DFT results

At the HISS level, germanium dangling bond with two Ge neighbors and one O neighbor, near the interface between Ge(001) and SiO₂ (0.6 Å into the Ge from interface 1, total charge 0, reaction: Ge• + HCl → Ge-Cl + H) (remark: one path at one site in one model; a route with other bond changes is lower; the released atom ends up bonded, not free; an end point may not be fully relaxed; may include a change elsewhere in the stack; more than one step, with one saddle converged; not checked against measurements) shows an energy of the transition state relative to the neutral dangling bond alone and HCl in the gas of 2.13 eV.